Calculated properties

Within DFT (r2SCAN), a dilute Sb solute in NiSi2 [Fm-3m] is found to have a ΔH_sol(Sb on Si site) of 1.98 eV, a Si-site substitutional solution enthalpy of Sb at solute saturation of 1.98 eV, a volume change per Sb atom substituting for Si of 14.4 Å^3 and an Eb(Sb_Si–vacancy) of 0.68 eV.